When a neutral Al-on-As antisite (site 7 of 7) in In3Al5PAs7 in Cm (48-atom cell) is calculated with r2SCAN (remark: doubtful: the moment doesn't fit the electron count, so bands are partly filled on this k-mesh), the net spin magnetic moment per cell is 1.778 Bohr magnetons and the maximum site-projected spin moment is 0.320 Bohr magnetons.
We ran PBEsol+SOC on a neutral Zr antisite on the I site (site 2 of 2) in RuZrI6 in P31m (24 atoms/cell) (remark: doubtful: a missing or small moment may come from starting with too little spin, or none) and found that its net spin magnetic moment per cell is 0.025 Bohr magnetons and its maximum site-projected spin moment is 0.034 Bohr magnetons.
When a neutral vanadium monovacancy in Mg2V2O7 (magnesium pyrovanadate) in C2/c (44 atoms/cell) is calculated with PBEsol (remark: doubtful: the cell isn't fully relaxed), the net spin magnetic moment per cell is 1 Bohr magnetons and the maximum site-projected spin moment is 0.317 Bohr magnetons.
When Sn substituting for Sc (site 3 of 3) in Sc2Se3 in R-3 (1 in 16) is calculated with LDA (remark: doubtful), the net spin magnetic moment per cell is 0.001 Bohr magnetons and the maximum site-projected spin moment is 0.000 Bohr magnetons.
When a neutral Cl vacancy in RbScF2Cl2 in P4/mmm (24-atom cell) is calculated with r2SCAN, the net spin magnetic moment per cell is 1 Bohr magnetons and the maximum site-projected spin moment is 0.246 Bohr magnetons.
We ran r2SCAN on a vanadium-for-Hg substitution in beta-mercury(II) sulfide in F-43m (1 in every 27 substituted) (remark: doubtful: the moment doesn't fit the electron count, so bands are partly filled on this k-mesh) and found that its net spin magnetic moment per cell is 2.25 Bohr magnetons and its maximum site-projected spin moment is 1.834 Bohr magnetons.
When a neutral K monovacancy (9-fold site) in IrLiK3O4 in C2/c (36 atoms/cell) is calculated with r²SCAN+D3(BJ)-ATM, the net spin magnetic moment per cell is 11 Bohr magnetons and the maximum site-projected spin moment is 1.228 Bohr magnetons.
We ran optPBE-vdW on a neutral Hf monovacancy (18-fold site) in Co12Hf2Si7 in P-6 (42 atoms/cell) (remark: doubtful: the moment doesn't fit the electron count, so bands are partly filled on this k-mesh) and found that its net spin magnetic moment per cell is 1.396 Bohr magnetons and its maximum site-projected spin moment is 0.171 Bohr magnetons.
We ran OFR2 on a neutral Ni monovacancy in Ni2H in P-3m1 (27 atoms/cell) (remark: doubtful) and found that its net spin magnetic moment per cell is 3.333 Bohr magnetons.
We ran PBEsol on a neutral Zn interstitial in ZnCdMgO3 in P6_3mc (48 atoms/cell) and found that its net spin magnetic moment per cell is 0.098 Bohr magnetons and its maximum site-projected spin moment is 0.004 Bohr magnetons.
When an As-for-S substitution (3-fold site) in CuLaS2 in P2_1/c (1 in every 16 substituted) is calculated with r²SCAN+D3(BJ)-ATM, the net spin magnetic moment per cell is 1 Bohr magnetons and the maximum site-projected spin moment is 0.214 Bohr magnetons.
We ran PBEsol on Ta substituting for In in wurtzite InP in P63mc (1 in 18) (remark: doubtful) and found that its net spin magnetic moment per cell is 0.250 Bohr magnetons and its maximum site-projected spin moment is 0.102 Bohr magnetons.
We ran r2SCAN on a Co-for-Mn substitution in MnCa2SbO6 in P2_1/m (1 in every 4 substituted) (remark: not the ground state; doubtful: the moment doesn't fit the electron count, so bands are partly filled on this k-mesh) and found that its net spin magnetic moment per cell is 14.29 Bohr magnetons and its maximum site-projected spin moment is 3.396 Bohr magnetons.
When a neutral O vacancy (site 1 of 2) in Tl2Cr2PbO8 in R-3m (26-atom cell) is calculated with LDA+U, the net spin magnetic moment per cell is 2.001 Bohr magnetons and the maximum site-projected spin moment is 2.271 Bohr magnetons.
We ran HLE17 on a P-for-O substitution (site 7 of 9) in triclinic W2La2O9 (1 in every 18 substituted) and found that its net spin magnetic moment per cell is 1 Bohr magnetons and its maximum site-projected spin moment is 0.402 Bohr magnetons.
When a P-for-Se substitution (site 3 of 5) in Ga7InTe3Se5 in P3m1 (1 in every 15 substituted) is calculated with LDA (remark: doubtful), the net spin magnetic moment per cell is 0.000 Bohr magnetons and the maximum site-projected spin moment is 0.000 Bohr magnetons.
We ran N12 on a Se-for-Cl substitution in teepleite (Na2H4BO4Cl) (1 in every 4 substituted) and found that its net spin magnetic moment per cell is 1.001 Bohr magnetons and its maximum site-projected spin moment is 0.499 Bohr magnetons.
When a La-for-Ba substitution in BaIrF6 (barium hexafluoroiridate(IV)) in R-3m (1 in every 8 substituted) is calculated with r2SCAN, the net spin magnetic moment per cell is 7 Bohr magnetons and the maximum site-projected spin moment is 0.568 Bohr magnetons.
We ran r²SCAN+D3(BJ) on a Cl-for-F substitution (next to 1 As) in CuAsF5 in C2/c (1 in every 20 substituted) (remark: not the ground state) and found that its net spin magnetic moment per cell is 4 Bohr magnetons and its maximum site-projected spin moment is 0.788 Bohr magnetons.
We ran PBEsol on a neutral Tl interstitial in BiTlNaCs in R3m (32 atoms/cell) (remark: doubtful) and found that its net spin magnetic moment per cell is 0.127 Bohr magnetons and its maximum site-projected spin moment is 0.011 Bohr magnetons.
When Ti substituting for La in rhombohedral LaAlO3 in R-3c (1 in 8) is calculated with MS0, the net spin magnetic moment per cell is 0.999 Bohr magnetons and the maximum site-projected spin moment is 0.931 Bohr magnetons.
We ran r2SCAN on a neutral H interstitial defect in MnCuCs2Cl6 in I4/mmm (30 atoms/cell) and found that its net spin magnetic moment per cell is 13 Bohr magnetons and its maximum site-projected spin moment is 4.365 Bohr magnetons.
When a neutral Sr monovacancy in YSr2AsO6 in R-3 (30 atoms/cell) is calculated with r²SCAN+D3(BJ), the net spin magnetic moment per cell is 2 Bohr magnetons and the maximum site-projected spin moment is 0.314 Bohr magnetons.
When a Fe-for-S substitution in GaS (gallium monosulfide) in R-3m (1 in every 26 substituted) is calculated with rVV10, the net spin magnetic moment per cell is 2 Bohr magnetons and the maximum site-projected spin moment is 2.282 Bohr magnetons.
When a Ge-for-Si substitution (8-fold site) in Ni4V3Si4 in Immm (1 in every 12 substituted) is calculated with BLYP (remark: doubtful), the net spin magnetic moment per cell is 0.091 Bohr magnetons.
We ran r²SCANh on a neutral Cs monovacancy in CsH (caesium hydride) in P-6m2 (36 atoms/cell) (remark: doubtful) and found that its net spin magnetic moment per cell is 1 Bohr magnetons.
When a neutral K monovacancy (8-fold site) in K2P3 in Fddd (40 atoms/cell) is calculated with LDA (remark: doubtful: the moment doesn't fit the electron count, so bands are partly filled on this k-mesh), the net spin magnetic moment per cell is 0.615 Bohr magnetons and the maximum site-projected spin moment is 0.087 Bohr magnetons.
We ran r²SCAN+rVV10 on a Ru-for-Fe substitution (site 1 of 3) in GaFe in R-3m (1 in every 13 substituted) (remark: doubtful) and found that its net spin magnetic moment per cell is 30.55 Bohr magnetons.
We ran r2SCAN on an Ag-for-Cd substitution in CdPt3O6 in Cmmm (1 in every 4 substituted) (remark: doubtful: the moment doesn't fit the electron count, so bands are partly filled on this k-mesh) and found that its net spin magnetic moment per cell is 0.564 Bohr magnetons and its maximum site-projected spin moment is 0.193 Bohr magnetons.
We ran vdW-DF2 on a Na-for-Ba substitution in rhombohedral TaBiBa2O6 (1 in every 6 substituted) (remark: doubtful: the moment doesn't fit the electron count, so bands are partly filled on this k-mesh) and found that its net spin magnetic moment per cell is 0.750 Bohr magnetons and its maximum site-projected spin moment is 0.121 Bohr magnetons.
When a neutral Cd monovacancy in ZnCdMgS3 in Cm (36 atoms/cell) is calculated with r2SCAN, the net spin magnetic moment per cell is 2 Bohr magnetons and the maximum site-projected spin moment is 0.354 Bohr magnetons.
When a neutral In vacancy (site 3 of 8) in In8P5As3 in P3m1 (48-atom cell) is calculated with vdW-DF-cx, the net spin magnetic moment per cell is 1.093 Bohr magnetons and the maximum site-projected spin moment is 0.572 Bohr magnetons.